Calculated properties

Q: What does RPBE ΔSCF on r2SCAN+rVV10 geometries give for a surface Mo atom (bonded to 10 Mo, and to Cl of the adsorbate; level with the adsorbate-free surface's top heavy atom; one of 6 alike) beside reacted SOCl2 (split into S (on Mo), O (on Mo) and 2 × Cl (on Mo)) on clean Mo(110) (coverage 0.89 per nm²) (remark: other products may be lower)?
A: The Mo 3d5/2 XPS peak position on a Fermi-referenced binding-energy scale calibrated with one measured line is 227.72 eV and the Mo 3d5/2 core-level shift with respect to the substrate line is -0.17 eV.